Simulation summary

1. a single Mg adatom at a close-packed step of Ag(100): PBEsol energy change on moving from the terrace to the foot of the step -0.376 eV
2. single Ag atom adsorbed at a close-packed step of Ta(110): r2SCAN+rVV10 (remark: the program warned about an electronic state; the slab's magnetism may be an artefact) energy change on moving from the terrace to the foot of the step -0.279 eV
3. a single Mn adatom at an A step (with a square microfacet) of Pd(111): r2SCAN+rVV10 (remark: the slab's magnetism may be an artefact) energy change on moving from the terrace to the foot of the step -0.874 eV
4. one adsorbed gold atom at a step with a triangular microfacet (B type) on the (0001) surface of titanium: r2SCAN+rVV10 energy change on moving from the terrace to the foot of the step -0.388 eV
5. a single Mn adatom at an A step (with a square microfacet) of Au(111): PBEsol energy change on moving from the terrace to the foot of the step -0.892 eV
6. isolated Ni adatom at the A-type step (square microfacet) of Re(0001): r2SCAN+rVV10 energy change on moving from the terrace to the foot of the step -0.984 eV
7. one adsorbed molybdenum atom at a step with a triangular microfacet (B type) on the (0001) surface of zirconium: r2SCAN+rVV10 (remark: the adatom is metastable, as it's lower once it enters or rearranges the surface; the slab's magnetism may be an artefact) energy change on moving from the terrace to the foot of the step -1.339 eV
8. single Cr atom adsorbed at a close-packed step of Cu(100): RPBE energy change on moving from the terrace to the foot of the step -0.434 eV
9. lone aluminum adatom at a B step on Al(111) whose edge has cobalt in every second site: r2SCAN+rVV10 (remark: the adatom is metastable, as it's lower once it enters or rearranges the surface; the adatom is partly embedded, or the surface buckles under it; the slab's magnetism may be an artefact; the clean slab's structure differs between functionals; the added element's arrangement is assumed) energy change on moving from the terrace to the foot of the step -1.177 eV
10. one adsorbed gold atom at a step with a triangular microfacet (B type) on the (111) surface of rhodium: RPBE energy change on moving from the terrace to the foot of the step -0.443 eV
11. isolated Bi adatom at the A-type step (square microfacet) of Os(0001): PBEsol energy change on moving from the terrace to the foot of the step -1.196 eV